{"compound": "orthorhombic V₄FeRu₃", "space_group": "Pmmm, orthorhombic", "method": "r2SCAN", "cell volume per atom [Å^3/atom]": 13.2}
{"compound": "rhombohedral Th₂Zn₁₇", "space_group": "R-3m, rhombohedral", "method": "r2SCAN", "EFG tensor eigenvalue V_zz for Th [×10²¹ V/m²]": -4.06, "η_Q(Th)": 0.00, "unsigned quadrupole coupling constant (QCC) of Th [MHz]": 306, "highest pure quadrupole resonance frequency of thorium [MHz]": 91.7}
{"compound": "orthorhombic CaMnO₂", "space_group": "Pmmn, orthorhombic", "method": "r2SCAN+U", "electron effective mass along a [m_e]": 0.37, "electron effective mass m_e* along the c direction [m_e]": 0.39, "electron effective mass along b [m_e]": 0.41}
{"compound": "orthorhombic yttrium molybdate", "space_group": "Pbcn, orthorhombic", "method": "r2SCAN", "conduction-band density-of-states effective mass [m_e]": 3.4, "CB effective density of states at room temperature [cm^-3]": 1.5e+20, "energy distance from the lowest conduction band to the next [eV]": 0.00, "effective hole mass [m_e]": 11, "valence band DOS mass [m_e]": 11, "300 K effective density of valence-band states N_V [cm^-3]": 8.7e+20}